G0W0 from r2SCAN (with r2SCAN's spin-orbit coupling added) run on SnSrN2 (space group R-3m) finished: theoretical E_g^dir (G0W0+SOC) = 2.08 eV, theoretical E_g,dir − E_g (G0W0+SOC) = 0.00 eV